DFT results

We ran DFT-HSE06 on a potassium atom occupying a zinc lattice site in ZnO (Q = 0, S = 1/2, point group ~Cs) and found that its total spin population on the K atoms is 0.02 electrons, its total spin population on the O atoms is 0.97 electrons and its total spin population on the Zn atoms is 0.01 electrons.